Crystal, System, Theory, Remark, Bond length averaged over the stretching bonds [Å], Cartesian interatomic force constant along the bond [eV/Å²]
OH-terminated α-cristobalite SiO2(101) with 4.9 single Si-OH groups per nm², "band of the symmetric C-H stretch of CH2 bonded to C and N (mixed with the symmetric C-H stretch of CH3 bonded to N; the lower in wavenumber of 2 such; one mode per cell) at the reacting site after the step O-H* + Hf(NEtMe)4 → O-Hf(NEtMe)3* + HNEtMe, 1.6 nm² cell", r²SCAN+rVV10, the product may have lower forms, 1.105, 26.4